Computed values

Within optB88-vdW//rev-vdW-DF2, Cu(dmap)2 adsorbed on Al/Cu-terminated η2-CuAl(001) (axes b < c < a) (dmap: 1-dimethylamino-2-propoxide) (remark: the same calculation in rev-vdW-DF2 missed its lab check on binding energies) is found to have a harmonic free energy of adsorption at 10 Pa (200 °C) of -3.70 eV, a harmonic free energy of adsorption at 10 Pa (300 °C) of -3.39 eV and a harmonic free energy of adsorption at 10 Pa (400 °C) of -3.07 eV.
Within r2SCAN+rVV10//rev-vdW-DF2, Al(N(CH3)2)2(EtCp) adsorbed on Al-terminated NiAl(100) (remark: the same calculation in rev-vdW-DF2 missed its lab check on binding energies; an adsorbate's ring lies on the surface, and has nearly left its metal; some starts fell apart, so it may be short-lived) is found to have a harmonic free energy of adsorption at 10 Pa (200 °C) of -2.67 eV, a harmonic free energy of adsorption at 10 Pa (300 °C) of -2.29 eV and a harmonic free energy of adsorption at 10 Pa (400 °C) of -1.90 eV.
Within optB88-vdW//rev-vdW-DF2, Hdmap adsorbed on Al/Cu-terminated θ-CuAl2(101) (Hdmap: 1-dimethylamino-2-propanol) (remark: the same calculation in rev-vdW-DF2 missed its lab check on binding energies) is found to have a harmonic free energy of adsorption at 10 Pa (200 °C) of -0.10 eV, a harmonic free energy of adsorption at 10 Pa (300 °C) of 0.19 eV and a harmonic free energy of adsorption at 10 Pa (400 °C) of 0.47 eV.
AlH(CH3)F adsorbed on Al/Ru-terminated RuAl(110) was studied in optB88-vdW//rev-vdW-DF2 (remark: the same calculation in rev-vdW-DF2 missed its lab check on binding energies; some starts fell apart, so it may be short-lived), where its harmonic free energy of adsorption at 10 Pa (200 °C) equals -1.40 eV, its harmonic free energy of adsorption at 10 Pa (300 °C) equals -1.14 eV and its harmonic free energy of adsorption at 10 Pa (400 °C) equals -0.88 eV.